First-principles data

Within PBEsol, carbon bisulfide (Pbcn) (remark: doubtful: it includes the strain energy of another functional's geometry) is found to have a formation energy from the elements of 0.4 eV atom⁻¹.